Calculated properties

## oxygen vacancy (V_O) in the vicinity of the Al2O3/In0.5Ga0.5As(110) interface, 4.2 Å into the amorphous Al2O3 from interface 2, the lower (110) face of In0.5Ga0.5As against Al2O3, at a site bonded to 3 Al
r2SCAN results
remark: one site in one model; shallow levels aren't counted; includes a wider rearrangement of the stack; a lower structure may be missing
stable charge state across the In0.5Ga0.5As band gap: 2 e